First-principles data

When In on Nb's site in ferroelectric LiNbO3 [R3c] is calculated with DFT (r2SCAN) (remark: the spin is unsure), the local magnetic moment on the In atom in charge state +3, within its PAW sphere is 0.00 Bohr magnetons.